Simulation summary

At the mBEEF level, MoTa$_{2}$As$_{6}$ (space group C222, no. 21) shows a DOS near E$_{F}$ (about ±0.2 eV) of 0.413 states/eV per atom.

According to r²SCAN, alpha-WLa$_{2}$O$_{6}$ (under biaxial strain of -2.25% in the (001) plane) (remark: without LO-TO splitting) has a top zone-centre optical mode of 897 cm^-1.